Calculated properties

At the scalar-relativistic CCSD(T) level, an isolated neutral Cs–Ta atom pair (ΔE = E_pair − ΣE_atom, lowest electronic state identified) (remark: not checked against measurements; lacks spin-orbit coupling, which matters here) shows an interaction energy at a separation of 2.4 Å of 1.039 eV, an interaction energy at a separation of 2.6 Å of 0.156 eV and an interaction energy at a separation of 2.8 Å of -0.318 eV. According to harmonic transition-state theory on rev-vdW-DF2, the reaction NH3* + O* → NH2* + OH* on Mo/N-terminated β-Mo2N(001) (remark: this method missed its lab check on barriers; the program warned about an electronic state; a lower minimum lies just before the saddle) has a log10 k_fwd (s⁻¹ per site, unit coverages) at 200 °C of 10.8, a log10 k_fwd (s⁻¹ per site, unit coverages) at 300 °C of 10.9 and a log10 k_fwd (s⁻¹ per site, unit coverages) at 400 °C of 11.0. At the scalar-relativistic MP2 level, an isolated neutral Br–Ta atom pair (ΔE = E_pair − ΣE_atom, lowest electronic state identified) (remark: not checked against measurements; lacks spin-orbit coupling, which matters here) shows an interaction energy at a separation of 1.1 Å of 130.2 eV, an interaction energy at a separation of 1.2 Å of 84.98 eV, an interaction energy at a separation of 1.3 Å of 54.39 eV, an interaction energy at a separation of 1.4 Å of 34.15 eV, an interaction energy at a separation of 1.5 Å of 20.79 eV and an interaction energy at a separation of 1.6 Å of 11.95 eV. At the DFT (PBEsol) level, strontium-doped Hf0.5Zr0.5O2 in the polar Pca2_1 phase, Sr on 3.12% of cation sites with compensating V_O on 1.56% of O sites ((001) thin film under -1% epitaxial strain, equal biaxial, one Zr16Hf15SrO63 SQS supercell, single-domain, Cartesian 1 along the longest lattice vector of the polar cell, 3 along +P with fluorite as the zero of polarization) (remark: not checked against measurements) shows an elastic tensor component C11 of 393 GPa, an elastic tensor component C22 of 367 GPa, an elastic tensor component C33 of 375 GPa, an elastic tensor component C23 of 130 GPa, an elastic tensor component C13 of 127 GPa and an elastic tensor component C12 of 166 GPa. At the HSE06 + transition-state theory with a kT/h prefactor level, O vacancy near the amorphous Al2O3/amorphous In3GaZn2O8 interface (6.6 Å into the amorphous In3GaZn2O8 from interface 2, total charge +2, reaction: H in the O vacancy + H on a nearby anion → the vacancy + H2) (remark: one path at one site in one model; not checked against measurements) shows a log10 of the forward rate constant (s⁻¹) from the ZPE-corrected barrier at 125 °C of -4.0 and a log10 of the forward rate constant (s⁻¹) from the ZPE-corrected barrier at 400 °C of 3.1. At the r2SCAN + Boltzmann transport level, clean, flat fcc Ir(311) surface (smallest surface unit cell) (remark: this method missed its lab check) shows a drift-momentum loss fraction 1 − p on electron scattering (specular = 0) of 0.710, a current-direction-averaged slope of film resistivity versus inverse thickness per surface, thick-film limit of 5.16 μΩ cm nm, a resistivity size-effect coefficient per surface, Δρ × t, thick-film limit, transport along [01-1] of 3.60 μΩ cm nm, a resistivity size-effect coefficient per surface, Δρ × t, thick-film limit, transport along [2-3-3] of 6.71 μΩ cm nm, a diffuse scattering fraction 1 - p before relaxation (0 for specular scattering) of 0.710 and a thickness-normalized surface resistivity contribution, Δρ·t per surface, thick film, hypothetical perfectly diffuse surface of 7.27 μΩ cm nm. At the PBE0-D3(BJ)/SMD//B3LYP-D4 with 12 explicit outer waters level, the ionization of aqueous C2H4O2S to C2H3O2S⁻ and H⁺ (ligand, in any protonation state: thioglycolate) (remark: the method's mean absolute error on like measurements is 1.6 log units) shows an ionisation constant pKa at 25 °C of 4.1. At the HSE06 hybrid DFT level, a Si dangling bond (backed by two O and one Si) with added F near the interface of SiO2 on Si0.75Ge0.25(110) strained to Si (z = 1.4 Å into amorphous SiO2, with z = 0 at interface 1) (remark: one site in one model) shows a net spin polarization N↑ − N↓ in charge state 0 of 0.00 Bohr magnetons, a shortest interatomic distance from the F atom to a bonded neighbour, Si, charge state 0 of 1.589 Å and an intrinsic atomic orbital (IAO) partial charge of F in charge state 0 of -0.54 e. According to RPBE on rescaled PBEsol geometries, a free-standing 0.68 nm thick (111) film of Pt (Fm-3m) (3 atomic layers) has a density of states at the Fermi level of 2.60 states/(eV atom). According to harmonic transition-state theory on optB88-vdW//rev-vdW-DF2, the reaction SiH2N(CH3)2* → SiHN(CH3)2* + H* on Si-terminated tetragonal WSi2(112) (remark: the same calculation in rev-vdW-DF2 missed its lab check on barriers) has a log10 of the forward rate constant in s⁻¹ at 200 °C of 7.5, a log10 of the forward rate constant in s⁻¹ at 300 °C of 8.5 and a log10 of the forward rate constant in s⁻¹ at 400 °C of 9.2. According to LAK on r2SCAN geometries, an O atom (bonded to 3 In and 1 Zn; to 2 In and 1 Zn without the defect; 2.63 Å from the defect) at interstitial H (charge -1; as H on metal; nearest metals Zn at 1.6 Å, Zn at 1.8 Å, In at 2.6 Å, In at 2.8 Å and Zn at 3.2 Å) in In-Zn-O in the amorphous phase (In:Zn at. ratio 1:1) (remark: such values missed their lab check; a learned potential made the glass; usually not the lowest form at this charge; includes a lasting rearrangement of the glass) has a ¹⁷O quadrupolar coupling constant C_Q of -1.89 MHz. At the r2SCAN-D4//ωB97X-D3(BJ) level, the encounter complex for gas-phase conversion of RhH(CO)4 and AlCl3 into RhCl(CO)4 and AlHCl2 by ligand exchange (total electron spin 0) (remark: not checked against measurements) shows a H(298 K) − ΣH(free reactants, 298 K) of -47.7 kJ mol⁻¹.